Calculations on the (100) surface plane of RbTl2F7 (rubidium thallium fluoride) (Cmmm) (3.4 Å thick) with HSE yield an ionization potential of 10.14 eV.
Calculations on the (100) surface of MgHg2Zn2Te5 (Imm2) (8.9 Å film) with r²SCAN yield an ionization potential of 5.29 eV.
With GGA-PBEsol, we obtain for the (100) surface plane of Sn2SiGe3 (I-4m2) (H-passivated thin film, t = 4.2 Å) an ionization potential of 4.74 eV.
With GGA-PBEsol, we obtain for the (010) surface plane of MgCdS2 (magnesium cadmium sulfide) (Pmmn) (7.9 Å thick) an ionization potential of 5.32 eV.